First-principles data

intermediate in the aqueous cleavage of the Si-B bond of SiH2(OH)-BH3⁻ (a cluster model of boron-doped silicon) by F⁻, 3 further explicit waters, etchant at 1 mol/L, direct path with no adduct; at this point: with the bond whole by B3LYP-D4/C-PCM (remark: continuum solvation is poor at so high a charge) -> interatomic distance r(Si-B) for the bond to the departing group 2.456 Å